Zr3IrS(130) in Cmcm, top layer ZrIr, then 2 Zr; r²SCAN; work function φ: 3.91 eV
Sc2ZrO in Cmmm, (110) surface, ending in half a plane of Zr over Sc; r²SCAN; work function φ: 3.52 eV
CaZn2In(101) in Pmma, top layer half a plane of Zn, then Ca; r²SCAN; work function φ: 3.23 eV
Zr3CoNiPdAl3(11-20) in P-6, top layer Al, then Zr; r²SCAN; work function φ: 3.77 eV
2H-BaNiO3(20-21) in P6_3/mmc, top layer half a plane of Ni, then O; r2SCAN+U; work function φ: 5.35 eV
LaZn2AlGe(112) in P4/nmm, top layer ZnGe, then La2Zn2Al2; r²SCAN; work function φ: 3.98 eV
ErTiGe(101) in P4/nmm, top layer Er, then Er; r²SCAN; work function φ: 3.23 eV
Sc5TiZn6(001) in Cmmm, top layer 3 Zn, then Sc2Ti; r²SCAN; work function φ: 4.21 eV
B2 ScIr(100) in Pm-3m, top layer half a plane of Ir, then Sc; r²SCAN; work function φ: 3.65 eV
Ti3B2 in P4/mbm, (001) surface, ending in 2 Ti over TiB2; r²SCAN; work function φ: 3.85 eV
Al3TiN4(100) in Pm-3m, top layer AlTiN2, then Al2N2; r²SCAN; work function φ: 1.78 eV
SrPt2 in Fd-3m, (111) surface, ending in Pt over Sr; r²SCAN; work function φ: 3.41 eV